{"formula": "step with initial state CF* and final state C* + F* on Ru (0001)", "xc": "harmonic transition-state theory on RPBE//rev-vdW-DF2", "log10 kf(200 °C) in s⁻¹": 2.1, "log10 kf(300 °C) in s⁻¹": 4.0, "log10 kf(400 °C) in s⁻¹": 5.4, "base-10 logarithm of the per-site reverse rate constant in s⁻¹ at 300 °C and unit coverages": 2.1}
{"formula": "step in which adsorbed Al(C2H5)2 and adsorbed ScI3 react to give adsorbed Al(C2H5)2I and adsorbed ScI2 on Al/Sc-terminated Al3Sc(111)", "xc": "harmonic transition-state theory on r²SCAN+rVV10//rev-vdW-DF2", "remark": "the same calculation in rev-vdW-DF2 missed its lab check on barriers; a lower path, on which other bonds change too, may exist", "common logarithm of the rate constant of the forward reaction in s⁻¹ per site, at 200 °C and unit coverages": -1.3, "common logarithm of the rate constant of the forward reaction in s⁻¹ per site, at 300 °C and unit coverages": 1.1, "common logarithm of the rate constant of the forward reaction in s⁻¹ per site, at 400 °C and unit coverages": 2.7}
{"formula": "Co(CH2CHCH2) + O → Co(CH2CHCH) + OH reaction with all species adsorbed on Co(0001)", "xc": "harmonic transition-state theory on r²SCAN+rVV10//rev-vdW-DF2", "remark": "the same calculation in rev-vdW-DF2 missed its lab check on barriers", "common logarithm of the rate constant of the forward reaction in s⁻¹ per site, at 200 °C and unit coverages": 3.6, "common logarithm of the rate constant of the forward reaction in s⁻¹ per site, at 300 °C and unit coverages": 5.2, "common logarithm of the rate constant of the forward reaction in s⁻¹ per site, at 400 °C and unit coverages": 6.4, "base-10 logarithm of the per-site reverse rate constant in s⁻¹ at 300 °C and unit coverages": 4.0}
{"formula": "Pt(CH2CHCH2)2* dissociation to Pt(CH2CHCH2)(CH2CHCH)* + H* on Si-terminated PtSi(011) (cell axes ordered b < a < c)", "xc": "harmonic transition-state theory on rev-vdW-DF2", "remark": "this method missed its lab check on barriers; the barrier may be too low, as DFT didn't follow the whole path", "log10 kf(200 °C) in s⁻¹": 3.6, "log10 kf(300 °C) in s⁻¹": 5.2, "log10 kf(400 °C) in s⁻¹": 6.3, "base-10 logarithm of the per-site reverse rate constant in s⁻¹ at 300 °C and unit coverages": 2.6, "common logarithm of the reaction probability per molecule striking the surface from the gas at 300 °C": 0.0}